Simulation summary

* reactant complex of the gas-phase abstraction Hf(N(CH3)2)4 + H → Hf(CH3NCH2)(N(CH3)2)3 + H2, doublet: ωB97X-D3(BJ) entropy difference ΔS vs. free reactants (298 K, 1 bar) -114.0 J/(mol K), internuclear distance R(Hf–H) of the additional bond between the two reactant fragments 2.00 angstrom, Mayer bond order (MBO) of the additional Hf–H bond linking the reactants 0.67, internuclear distance R(N–H) of the additional bond between the two reactant fragments 1.96 angstrom, Mayer bond order (MBO) of the additional N–H bond linking the reactants 0.17, sum of Hirshfeld atomic charges Σq over the fragment from reactant 1 0.10 e
* dried amorphous SiO2, with strained, exposed Si and 1.4 free OH per nm², reaction SiH3Me → SiH2Me* + H* (opening one of the surface's Si-O bonds; SiH3Me = methylsilane), 1.45 nm² cell, gas at 10 Pa: transition-state theory on HSE06-D3(BJ)//r2SCAN+rVV10 (remark: r2SCAN+rVV10 missed its lab check on sticking probabilities; one patch of a glass that a learned potential made; the product can fall back, so it assumes a further step that takes 1 s; the slab has a lower form) log10 of the net rate per site in s⁻¹ at 150 °C, ignoring competing reactions 1.5, log10 of the net rate per site in s⁻¹ at 250 °C, ignoring competing reactions 1.2, log10 of the net rate per site in s⁻¹ at 350 °C, ignoring competing reactions 0.9, log10 of the net rate per site in s⁻¹ at 450 °C, ignoring competing reactions -0.4
* Mo native oxide, modeled as a-MoO3 with 4.1 OH/nm², inhibitor layer of butanethiol (bound by BuSH + OH* → C4H9S* + H2O), 1.46 nm² cell: rev-vdW-DF2//r2SCAN+rVV10 (remark: r2SCAN+rVV10 missed its lab check on layers' densities and losses; one patch of a glass that a learned potential made; the full layer is unfavourable at 200 °C and 100 Pa; this layer may not form) saturation packing density, limited by available sites or by a loss of over 0.5 eV in energy gain relative to the first molecule 4.1 molecules per nm²
* amorphous Si3N4, surface groups: 4.3 NH2/nm² + 4.3 NH/nm², reaction N-H* + Ru(tmm)(CO)3 → N-Ru(CO)3(tmm·H)* (Ru(tmm)(CO)3 = tricarbonyl(trimethylenemethane)ruthenium) at a full inhibitor layer of acetic acid (bound by AcOH + NH2* → C2H3O2* + NH3; 4.3 per nm²), less one molecule per cell,, 1.16 nm² cell, gas at 10 Pa: transition-state theory on ωB97M-V//r2SCAN+rVV10 (remark: not checked against measurements; from a constrained structure, not a true saddle; its edge-sharing tetrahedra may be unusually reactive; one patch of a glass that a learned potential made; the slab has a lower form; the true top may be higher; with estimated vibrations) log10 of the rate constant from the adsorbed state in s⁻¹ at 250 °C -1.9
* a-InGaZnO (In:Ga:Zn = 1:3:6), Ga atom (neighbours O at 1.82, 1.87, 1.92 and 2.06 Å; H at 1.71 Å; nearest metal Zn at 2.92 Å; 1.71 Å from the defect) at interstitial H (charge -1; as H on metal; nearest metals Ga at 1.7 Å, Zn at 1.8 Å, Ga at 2.2 Å, Ga at 2.6 Å and In at 3.5 Å): r²SCAN (remark: not checked against measurements; a learned potential made the glass; usually not the lowest form at this charge; without the cell's charged background, about 0.2 eV higher per unit of positive charge; with the core hole its sign may differ) initial-state Ga 1s core-level binding energy shift relative to the Ga average in the defect-free film -0.19 eV, defect-induced initial-state shift in the Ga 1s binding energy of the same atom -0.14 eV
* gas-phase ion-pair formation e⁻ + Ti(OMe)4(OH2) → Ti(OMe)3(OH2)⁺ + OCH3⁻ + e⁻: ωB97M-V//ωB97X-D3(BJ) (remark: not checked against measurements) thermodynamic threshold (T = 0 K) 7.71 eV
* unsupported 8-cation-layer slab model of the (01-12) surface of α-Al2O3 (corundum, R-3c), indexed on a 4.8 × 4.8 × 13.0 Å cell, bare: r2SCAN+rVV10 (remark: not checked against measurements) effective coordination number (ECoN) of cation layer 1, counted from the surface (average of the two surfaces) 4.8, effective coordination number (ECoN) of cation layer 2, counted from the surface (average of the two surfaces) 5.8, effective coordination number (ECoN) of cation layer 3, counted from the surface (average of the two surfaces) 5.8, effective coordination number (ECoN) of cation layer 4, counted from the surface (average of the two surfaces) 5.8
* low-density amorphous InGaZnO4 (5.24 g/cm³), In atom (bonded to 6 O at 2.10 to 2.50 Å), defect-free, quenched sample 2: HSE06 on r2SCAN geometries (remark: such values missed their lab check, which had only other elements; a learned potential made the glass) ¹¹⁵In nuclear quadrupole coupling constant (C_Q) -260 MHz
* gaseous Ga(guan)3, guan: N,N'-diisopropyl-2-dimethylamidoguanidinato: PBE0-D3(BJ) smallest Ga-N interatomic distance, central atom to ligand 2.027 angstrom, longest Ga–N distance from central atom to ligand 2.135 angstrom, partial charge on the central Ga from IAO population analysis 0.88 e, net atomic charge of the central gallium atom by Bader partitioning 1.84 e
* TiN(111) ending in a complete oxygen layer at the would-be nitrogen sites, with every third O atom bonded to H, reaction O-H* + Ru(tmm)(CO)3 → O-Ru(CO)3(tmm·H)* (Ru(tmm)(CO)3 = tricarbonyl(trimethylenemethane)ruthenium) at a full inhibitor layer of trimethoxy(propyl)silane (bound by Si(nPr)(OMe)3 + H* → SiC5H13O2* + CH4O; 1.8 per nm²), 1.62 nm² cell: rev-vdW-DF2//r2SCAN+rVV10 (remark: not checked against measurements; from a constrained structure, not a true saddle) transition-state energy relative to the separated reactants 1.40 eV, reaction barrier from the adsorbed state 1.90 eV, change in transition-state energy on inhibition, inhibited minus uninhibited, most favourable site on each surface 0.47 eV
* BO* → B* + O* on Al-terminated Al3Ti(110): rev-vdW-DF2 transition-state B–O bond length for the bond being broken 1.98 angstrom, imaginary frequency of the transition state (magnitude, rigid slab) 302 cm-1, q_ads(TS), net Bader charge -3.04 e, ZPE correction to the forward barrier -0.05 eV
* dissociation of adsorbed MoOCl4 into MoOCl3* and Cl* on Si-terminated Mo5Si3(110): harmonic transition-state theory on r2SCAN+rVV10//rev-vdW-DF2 (remark: the same calculation in rev-vdW-DF2 missed its lab check on barriers; a bond is so stretched that an adsorbate may be little more than its pieces; it probably has a faster way to split) log10 of the reverse reaction rate per site in s⁻¹ at unit coverages and 300 °C 0.8